compound; symmetry; theory; volume [Å^3/atom]
magnesium zinc oxide (MgZn₂O₃); P3̄m1; r²SCAN; 9.6